{"compound": "P63/mmc Re(0001) on R-3m B6P(10-11)", "method": "r²SCAN+rVV10 with HSE06 band edges", "remark": "this method failed a lab check: a barrier's change between two metals on one substrate", "electron barrier [eV]": 1.46, "hole barrier [eV]": 1.75}
{"compound": "aluminum antimonide (100) [F-43m]/indium arsenide (100) [F-43m] heterostructure, lattice match 3", "lab value": "the interface of InAs with AlSb: valence band offset 0.11 eV (AlSb's edge is the higher, 300 K)", "method": "r²SCAN+rVV10 with HSE06 band edges", "valence offset (film less substrate) [eV]": 0.16}
{"compound": "ErSi on AlGaSb2(001)", "method": "r²SCAN with HSE06 band edges", "remark": "this method failed a lab check: a barrier's change between two contacts on one III–V crystal; this method failed a lab check: a barrier's change between two nitrides or other such compounds on Si or Ge; 4f levels left out", "electron barrier [eV]": 0.35, "hole barrier [eV]": 0.50}
{"compound": "Ir2Si contact on SiGe(001)", "method": "r²SCAN", "interface energy [J/m²]": 0.09}
{"compound": "Lu3Si5 on Si(001), with segregated Au", "method": "r²SCAN", "interface energy [J/m²]": 0.55}
{"compound": "Zr2N2S(0001) [P6_3/mmc]/zirconia(101) [P4_2/nmc] heterostructure", "method": "r²SCAN+rVV10 with HSE06 band edges", "valence offset (film less substrate) [eV]": 2.12, "conduction offset (film less substrate) [eV]": -2.14}
{"compound": "film of trititanium aluminide (0001) [P6_3/mmc] on tungsten mononitride (0001) [P-6m2]", "method": "r²SCAN+rVV10", "work of separation [J/m²]": 6.26, "shortest distance across [Å]": 2.79, "contact potential [eV]": -0.89}
{"compound": "amorphous Ta0.8Si0.2O2.4/4H-SiC", "method": "r²SCAN", "remark": "a learned potential made the glass", "insulator density [g/cm³]": 5.879, "insulator's optical permittivity": 3.492}
{"compound": "film of InGaP2(112) [P-4m2] [zincblende (110)] on zinc silicon arsenide (110) [I-42d], lattice match 3", "method": "r²SCAN+rVV10", "work of separation [J/m²]": 1.82, "shortest distance across [Å]": 2.27, "interface dipole [eV]": -0.12}
{"compound": "film of zirconia(110) [Fm-3m] on copper(110) [Fm-3m]", "method": "r²SCAN+rVV10", "remark": "an idealized interface; this method failed its lab check", "inverse interface capacitance with frozen ions [m²/F]": -0.4, "added equivalent oxide thickness with frozen ions [Å]": -0.2}
{"compound": "chromium(110) bonded to bismite-structured bismuth oxide (010)", "method": "r²SCAN+rVV10", "remark": "the interface didn't stay intact", "spacing [Å]": 1.13}
{"compound": "film of Ti3AlC(100) [Pm-3m] on zinc selenide (110) [F-43m]", "method": "r²SCAN+rVV10", "shortest distance across [Å]": 2.22, "interface dipole [eV]": 0.43}